Calculated properties

Formula; Space group; System; lab value; Functional; Remark; Result
β-magnesium molybdate; -; O_i; -; r²SCAN with HSE06 band edges; further charges may be stable; transition level above valence band (+2/+1) 0.32 eV
tetragonal Ca4GeP4; P42/nmc, tetragonal; V_Ge; -; HSE06; further charges may be stable; "transition level above valence band (+2/0) 0.68 eV; transition level below conduction band (+2/0) 0.12 eV"
monoclinic Ag3SbSe2S2; C2, monoclinic; Si_Sb; -; HSE06; -; "transition level above valence band (0/-1) 0.23 eV; transition level below conduction band (0/-1) 0.85 eV"
tetragonal SnBeAg2Se4; I-4, tetragonal; F_Se; -; HSE06; -; "transition level above valence band (+1/0) 0.60 eV; transition level below conduction band (+1/0) 0.83 eV; transition level above valence band (0/-1) 0.70 eV; transition level below conduction band (0/-1) 0.73 eV"
tetragonal MgCu2GeTe4; I-42m, tetragonal; F_Te; -; HSE06; -; "transition level above valence band (+1/-1) 0.29 eV; transition level below conduction band (+1/-1) 0.59 eV"
orthorhombic CuBi2KS4; Cmc21, orthorhombic; N_S, Wyckoff site 4a, x = 0, y = 0.27, z = 0.64; -; DD-RSH-CAM; further charges may be stable; "transition level above valence band (0/-1) 0.97 eV; transition level below conduction band (0/-1) 0.67 eV"
open-framework silicon (Si24); Cmcm, orthorhombic; Li_i; Si (Fd-3m): defect level below the conduction band 31 meV (for Li, donor, interstitial); r²SCAN with HSE06 band edges; -; "transition level above valence band (+1/0) 1.00 eV; transition level below conduction band (+1/0) 0.03 eV"
cotunnite hafnia; Pnma, orthorhombic; Ta_Hf; -; r²SCAN with HSE06 band edges; further charges may be stable; "transition level above valence band (+1/0) 4.22 eV; transition level below conduction band (+1/0) 0.75 eV"